Calculated properties

Ru(0001)-(2×2) with 0.25 ML of O in hcp sites, surface Ru atom (bonded to O and 9 Ru, and to Cl of the adsorbate; 1.1 Å below the adsorbate-free surface's top heavy atom; one of 2 alike) beside the adsorbed product of the step HfCl4 → HfCl3* + Cl*, at a coverage of 0.99/nm²
functional: PBEsol ΔSCF on r²SCAN+rVV10 geometries
remark: its lab check passed, but had no case like this; the product may have lower forms
Ru 3d5/2 binding energy (referenced to the Fermi level, calibrated to one measured line): 280.10 eV
Ru 3d5/2 binding energy shift relative to the substrate peak: 0.11 eV